* TaWC in #164, niobium incorporated on the tantalum sublattice (site 2 of 2), x_Nb = 25%: LDA DOS near E_F (about ±0.4 eV) 0.365 states/eV per atom
* SrZn3Ga9 in P-1, neutral Ga vacancy (next to 10 Ga, 1 Sr and 3 Zn), 26-atom cell, from the pure elements: SOGGA (remark: doubtful: it includes the strain energy of another functional's geometry) E_form 0.65 eV
* dititanium carbide (Ti2C) in #141, tin incorporated on the titanium sublattice, sublattice concentration 1/16: r²SCAN a 6.116 Å, c-axis length 8.643 Å, average nearest-neighbor distance at the 3-coordinate dopant site 2.384 Å, relative change in volume per atom 0.930 %
* TiW8 in #139: GGA-PBEsol volume 15.6 Å3/atom
* WCu4Al3 in P4/mmm: EAM (force field) (remark: doubtful: it relaxed to a cell whose proportions differ from the given one's by over 8%) Hill-averaged shear modulus G_H 31.86 GPa, VRH Young's modulus 87.11 GPa, C11 162.4 GPa, C12 89.20 GPa, C13 103.7 GPa, C33 105.1 GPa
* WFeCo2 in #123, molybdenum incorporated on the tungsten sublattice, sublattice concentration 1/8: PET-OMAD-S (machine-learned potential) substitution energy E_sub 0.14 eV
* Y2Cr2CSi2(100) surface in #12, 4.3 Å slab: optPBE-vdW net spin moment 0.98 μB per atom
* V2Ru3Fe3 in #160: r²SCAN (remark: doubtful) DOS near E_F (about ±0.4 eV) 0.520 states/eV per atom, electron spin polarization in an energy window around E_F -10.82 %, largest atomic spin magnetic moment 3.180 μB
* SrCa2ZnO4 in #63, gallium incorporated on the zinc sublattice, x_Ga = 16.7%: vdW-DF3-opt1 computed largest gap near E_F 2.825 eV, computed ε(lowest unoccupied) − ε(highest occupied) 0.000 eV
* YRh2GaSi(100) surface in #129, 8.1 Å slab: BEEF-vdW (remark: doubtful: it includes the strain energy of another functional's geometry) surface formation energy 1.48 J/m2
* BaPt2 in #227, palladium incorporated on the platinum sublattice, sublattice concentration 1/16: r²SCAN DOS near E_F (about ±0.4 eV) 0.425 states/eV per atom
* In3P2As in Pmn21: r²SCAN electron effective mass m* 0.05 m_e
* CaV2O5 in #11: HSE computed largest gap near E_F 3.377 eV, computed ε(lowest unoccupied) − ε(highest occupied) 3.377 eV, largest atomic spin magnetic moment 0.774 μB
* pentatitanium trisilicide (Ti5Si3) in #193, iron incorporated on the silicon sublattice, sublattice concentration 1/12: LDA DOS near E_F (about ±0.4 eV) 0.822 states/eV per atom
* AgMnSe2 in R3m: PBEsol+DMFT (remark: not the ground state) largest long-lived d-shell local moment in the paramagnetic state 3.796 μB, maximum equal-time d-shell moment 3.941 μB
* V2Ta3Nb2C7 in #160: r²SCAN heat of formation -0.66 eV atom⁻¹
* CaYO2Cl in C2/m, (010) surface, 7.9 Å film: HISS computed minimum direct band gap 5.531 eV
* GaAl2As2Sb(010) surface in #44, 12.4 Å slab: LDA (remark: doubtful: it includes the strain energy of another functional's geometry) surface formation energy 0.90 J/m2
* La4Cu3S4O4 in #42, neutral copper-site vacancy (site 2 of 2), calculated in a cell of 30 atoms: GGA-PBEsol (remark: doubtful: it relaxed to a cell whose proportions differ from the given one's by over 8%) DOS near E_F (about ±0.4 eV) 0.459 states/eV per atom
* LaHg2(11-20) surface in #191, 7.5 Å slab: rev-vdW-DF2 (remark: doubtful: it includes the strain energy of another functional's geometry) surface formation energy 0.97 J/m2
* ScFe4As2(100) surface in #136, 3.5 Å slab: LDA (remark: doubtful: it includes the strain energy of another functional's geometry) surface formation energy 2.08 J/m2
* PdNiGe in #129, gallium incorporated on the nickel sublattice, sublattice concentration 1/8: HSE DOS near E_F (about ±0.4 eV) 0.313 states/eV per atom
* Cr6GaAs in Pm-3, Si substituting for Ga, 1 in 4: r²SCAN DOS near E_F (about ±0.4 eV) 0.728 states/eV per atom
* simple cubic polonium(311) surface, 5.0 Å slab: LDA (remark: doubtful: it includes the strain energy of another functional's geometry) surface formation energy 0.55 J/m2